crystal & symmetry & case & method & remark & result \\
\hline
MgCd2ZnTe4 & Cm & - & r2SCAN meta-GGA & - & reciprocal of the direction-averaged inverse hole effective mass 0.335 m_0 \\
Nb-Cu compound Nb₄Cu₃ & Cmmm & Ta substitutional on Nb (Ta_{Nb}) (15-fold site), 1-in-16 replacement & GGA-PBEsol & - & energy of substitution 0.0 eV \\
yttrium aluminum silicide Y₂Al₃Si₂ & C2/m & (100) facet, thickness t = 19.8 Å & HSE06 hybrid DFT & - & electron work function 3.7 eV \\
ferroelectric lithium niobate & R3c & Ga substitutional on Nb (Ga_{Nb}), 1-in-8 replacement & r2SCAN meta-GGA & - & net μ_spin per cell 2 μ_B; largest local magnetic moment (spin contribution) 0.509 μ_B \\
RhPtGe & F-43m & neutral Pt-on-Rh antisite, 24-atom cell & r2SCAN meta-GGA & - & mean outward displacement of first-shell atoms from the defect site 0.036 angstrom; largest displacement magnitude among host-lattice atoms 0.036 angstrom \\
Sr2SnPbH12 & R-3 & - & r2SCAN-L & - & photon energy at which the absorption coefficient reaches 10 μm⁻¹ 2.341 eV; reflectivity at 589 nm 24.07 %; n at 589 nm 2.902; 589 nm extinction coefficient 0.249; n at 193 nm 1.711; 193 nm extinction coefficient 1.585 \\
Sr-Ca-Pd compound Sr₂Ca₃Pd₂ & P1̄ & - & GGA-PBEsol & - & atomic volume 31 Å³/atom \\
SnGe₃C₄ & Cm & - & r2SCAN meta-GGA & - & ρ 4.497 g/cm³; average distance from each atom to its closest neighbor 1.684 angstrom; lattice constant a 8.359 angstrom; lattice constant b 6.713 angstrom; c-axis lattice parameter 5.488 angstrom; cell angle beta (conventional cell) 112.7 ° \\
Mg-Gd compound Mg₃Gd & Fm3̄m & neutral vacant Gd site (Va_{Gd}), 32 atoms per supercell & r2SCAN meta-GGA & not the ground state & DOS within ~0.4 eV of EF 0.470 states/eV per atom; spin polarization P close to the Fermi level -2.43 %; net μ_spin per cell 52.04 μ_B; largest local magnetic moment (spin contribution) 7.311 μ_B \\
Sb₄SeTe₅ & P2/m & 2D sheet, number of layers: 1 & rev-vdW-DF2 & - & E_f -0.1 eV/atom \\
CuAgAsO₄ & I4̄ & Cd substitutional on Ag (Cd_{Ag}), 1-in-4 replacement & GGA-PBEsol & - & energy of substitution -1.7 eV \\
Fr₅HF₄ & I4/m & (001) facet, thickness t = 9.2 Å & r2SCAN meta-GGA & - & surface formation energy 0.1 J/m² \\
Nb-Mn-Ru-Ir compound NbMnRuIr & F4̄3m & neutral Nb antisite on the Ru site (Nb_{Ru}), 32-atom supercell, referenced to the pure elements & r2SCAN meta-GGA & - & E_form 0.9 eV \\
titanium molybdenum niobium sulfide TiMo₂NbS₈ & Imm2 & neutral vacant Mo site (Va_{Mo}), 24-atom supercell, referenced to the pure elements & GAM & doubtful: it includes the strain energy of another functional's geometry & E_form 4.7 eV \\
Mg-Hf-Ga compound Mg₂HfGa₅ & I4/mmm & (100) facet, thickness t = 10.0 Å & GGA-PBEsol & - & DOS within ~0.2 eV of EF 0.442 states/eV per atom \\
NbW3S3Se5 & Pm & - & HISS & - & DOS within ~0.4 eV of EF 0.166 states/eV per atom \\